{"formula": "amorphous SiO2 with 4.1×10¹⁴ OH/cm²", "case": "reaction O-H* + Ru(EtCp)(dmpd) → O-Ru(dmpd)* + EtCpH (Ru(EtCp)(dmpd) = (2,4-dimethylpentadienyl)(ethylcyclopentadienyl)ruthenium), surface cell area 1.45 nm²", "xc": "ωB97M-V//r²SCAN+rVV10", "remark": "r2SCAN+rVV10 missed its lab check on barriers; an approximate top, which may be no true saddle; one patch of a glass that a learned potential made; the saddle may be that of another motion; the slab has a lower form", "activation energy from the adsorbed state [eV]": 1.65, "transition-state energy relative to the separated reactants [eV]": 0.33}
{"formula": "silicon (100)-(2×1) with a single fluorine on each dimer atom", "case": "etch step F2(g) → F (on a further Si) + F (on a further Si and a further Si), with the surface's Si-Si parted (the first reaction of F2 near the Si-Si back bond of (*Si)SiF3; once the site has reacted with 2 F2), 1.18 nm² supercell", "xc": "RPBE//r²SCAN+rVV10", "remark": "r2SCAN+rVV10 missed its lab check on barriers; a lower path may exist; another bond may react more easily; the saddle may be that of another motion", "activation barrier relative to the adsorbed state [eV]": 0.30, "transition-state energy relative to the separated reactants [eV]": 0.42, "backward reaction barrier [eV]": 5.17, "highest overall barrier between any state and a later state on the energy profile [eV]": 0.42}